Ta2C (P-3m1), dissolved Ti, rich limits set by the pure elements or spontaneous vacancies, ignoring other compounds / DFT-r2SCAN (remark: this method missed its lab check) / equilibrium activation energy of diffusion by Ta vacancies, from its most stable site (Ta-rich): 8.75 eV / equilibrium activation energy of diffusion by Ta vacancies, from its most stable site (C-rich): 7.65 eV